Compound & Symmetry & Case & Functional & Remark & Result \\
\hline
alpha-GeSe & Pnma & neutral Ge-on-Se antisite, 32-atom cell & rVV10 & - & average outward relaxation of the first-neighbor shell around the defect 0.065 Å; largest displacement of a host atom 0.238 Å \\
Cd6ZnS7 & R3 & neutral Cd vacancy (VCd) (site 2 of 2), supercell of 28 atoms & r2SCAN+rVV10 & doubtful: the moment doesn't fit the electron count, so bands are partly filled on this k-mesh & total spin magnetic moment of the cell 1.25 μB; largest single-site spin moment (m_max) 0.160 μB \\